According to r2SCAN, Co substituting for Pd (next to 2 Au and 10 Pd) in Pd7Au (Fm-3m) (1 in 28) has a near-Fermi-level density of states (DOS, window half-width ≈ 0.4 eV) of 1.194 states/eV per atom, a spin polarisation of the electronic states near the Fermi level of -32.53 %, a total spin magnetic moment of the cell of 12.11 μ_B and a maximum spin magnetic moment on a single atom of 2.398 μ_B.

At the PBEsol level, neutral V<sub>Mg</sub> (site 1 of 2) in tetragonal Mg<sub>3</sub>AgIn<sub>12</sub> (#123) (32-atom cell) shows a near-Fermi-level density of states (DOS, window half-width ≈ 0.4 eV) of 0.436 states/eV per atom.

According to r2SCAN, Sb<sub>As</sub> in orthorhombic ScZr<sub>2</sub>As (#63) (1 in 6) has a near-Fermi-level density of states (DOS, window half-width ≈ 0.4 eV) of 0.813 states/eV per atom.

According to TASK, neutral Zr<sub>Ba</sub> in monoclinic Ba<sub>2</sub>YZrO<sub>6</sub> (#12) (30-atom cell) has a near-Fermi-level density of states (DOS, window half-width ≈ 0.4 eV) of 0.579 states/eV per atom.

According to optPBE-vdW, neutral Mn<sub>Te</sub> in tetragonal CuMnTe<sub>2</sub> (#115) (32-atom cell) has a near-Fermi-level density of states (DOS, window half-width ≈ 0.4 eV) of 0.493 states/eV per atom, a spin polarisation of the electronic states near the Fermi level of 49.80 %, a total spin magnetic moment of the cell of 39 μ_B and a maximum spin magnetic moment on a single atom of 4.114 μ_B.

According to r2SCAN+D3(BJ), a vanadium-on-tantalum substitution in monoclinic TaZn<sub>2</sub>Al<sub>5</sub> (#12) (1 in 4) has a near-Fermi-level density of states (DOS, window half-width ≈ 0.4 eV) of 0.365 states/eV per atom.

According to HSE06, neutral Mg<sub>Si</sub> (4-fold site) in tetragonal Ba<sub>2</sub>MgAu<sub>4</sub>Si<sub>3</sub> (#115) (40-atom cell) has a near-Fermi-level density of states (DOS, window half-width ≈ 0.4 eV) of 0.360 states/eV per atom.

At the TASK level, Bi<sub>Pt</sub> in FeSi-type PtAl (1 in 16) shows a near-Fermi-level density of states (DOS, window half-width ≈ 0.4 eV) of 0.216 states/eV per atom.